First-principles data

r²SCAN run on CdTe (cadmium telluride), [001]–[110] shear strain: +3% finished: elastic strain energy = 1.993 meV atom⁻¹, shearing stress (τ) = 0.598 GPa
r²SCAN+rVV10 run on La2 Ni1 O6 V1 [No. 148], pressure: 3 GPa finished: atomic volume = 11.5 Å³ per atom
LDA run on rhodochrosite (manganese carbonate) [No. 167], +2% [0001] uniaxial strain, lateral dimensions fixed (remark: doubtful) finished: hole eff. mass (directional harmonic avg.) = 3.065 m₀
PBE+U run on CaCrOF4 [Fdd2] finished: largest on-site spin moment = 2.160 Bohr magnetons